With scalar-relativistic r2SCAN, we obtain for the Mn + Te system (two neutral atoms in free space) (lowest electronic state found, relative to the separate atoms) (remark: not checked against measurements) an E_int at R = 0.3 Å of 8212.8 eV, an E_int at R = 0.35 Å of 5549.3 eV, an E_int at R = 0.4 Å of 3892.6 eV, an E_int at R = 0.45 Å of 2815.5 eV, an E_int at R = 0.5 Å of 2046.7 eV and an E_int at R = 0.6 Å of 1099.0 eV. With LC-ωPBE-D3(BJ)/SMD//B3LYP-D4, we obtain for the reaction in which H₂O₂ oxidises the Ge–Ge bond of the germanium model fragment GeH(GeH₃)(OH)-GeH₃ in an aqueous medium (3 further explicit waters, etchant at 1 mol/L, multistep oxidation) (remark: this method missed its lab check; the change with temperature is unreliable; ωB97M-V's barriers for Ge and SiGe are far above those from measured etch rates) a decadic logarithm of the Eyring–Polanyi rate per bond in s⁻¹ at 80 °C with etchant at 1 mol dm⁻³ of -14.3. With PBE0-D3(BJ)/SMD//B3LYP-D4, we obtain for the aqueous cleavage of the Sn-O bond of Sn(CH3)(OH)2-OSn(OH)2CH3 (a cluster model of a tin-oxo resist) by acid hydrolysis with H3O⁺ (3 further explicit waters, etchant at 1 mol/L, hydrolysis) (remark: this method missed its lab check; no saddle was found, so a constrained structure stands in for it; includes the metal's uptake of water; the metal may hold too few waters; forms with a further bridge, which can be much lower, were left out) a G(TS) − ΣG(isolated reactants) for Sn–O bond cleavage at 25 °C of -13.1 kJ mol⁻¹. Calculations on the P21/c monoclinic phase of HfO₂ with Fe dopants at 18.8% of cation sites and charge-neutralizing O vacancies at 4.69% of sites (stress-free, one quasi-random Hf26Fe6O61 cell) with LDA (remark: not checked against measurements) yield an energy difference from the polar Pca2_1 phase, E − E(Pca2_1) of -57.7 meV per formula unit. With rev-vdW-DF2//r2SCAN+rVV10, we obtain for the removal of one surface atom as AlI3(g) on initially clean RuAl(110) after adsorption of 12.0 I atoms per nm² (1.00 nm² cell) (remark: not checked against measurements; a rebuilt layer, which a real surface needn't reach; an upper bound; r2SCAN+rVV10's magnetism here may be an artefact) an E_rem, lowest value among the sites found, any ligands sourced from the surface of 0.90 eV. With r2SCAN-D4//ωB97X-D3(BJ), we obtain for the gas-phase dissociative ionization e⁻ + SnHMe → SnMe + H⁺ + 2 e⁻ (remark: not checked against measurements) a thermochemical onset at 0 K of 16.14 eV. Calculations on the reaction between adsorbed Al(CH₃CH(CH₂)CH₃)3F and adsorbed TaF₄ that yields adsorbed Al(CH₃CH(CH₂)CH₃)2F and adsorbed Ta(CH₃CH(CH₂)CH₃)F₄ on the Al-terminated (110) surface of Al₃Ta with harmonic transition-state theory on r2SCAN+rVV10//rev-vdW-DF2 (remark: the same calculation in rev-vdW-DF2 missed its lab check on barriers; the barrier may be too low, as DFT didn't follow the whole path) yield a log10 of the site-normalized forward rate constant in s⁻¹ at unit coverages, 200 °C of -2.0, a log10 of the site-normalized forward rate constant in s⁻¹ at unit coverages, 300 °C of 0.4, a log10 of the site-normalized forward rate constant in s⁻¹ at unit coverages, 400 °C of 2.2 and a log₁₀(k_−1/s⁻¹), reverse step, per site with θ = 1 for each reacting adsorbate, T = 300 °C of -2.5. Calculations on SiH₂Cl* → SiH₂* + Cl* on the Si-terminated Mo₅Si₃(110) surface with harmonic transition-state theory on optB88-vdW//rev-vdW-DF2 (remark: the same calculation in rev-vdW-DF2 missed its lab check on barriers) yield a log10 k_fwd (s⁻¹) at 200 °C of 3.5, a log10 k_fwd (s⁻¹) at 300 °C of 5.2, a log10 k_fwd (s⁻¹) at 400 °C of 6.4 and a log₁₀(k_−1/s⁻¹), reverse step, per site with θ = 1 for each reacting adsorbate, T = 300 °C of 3.6.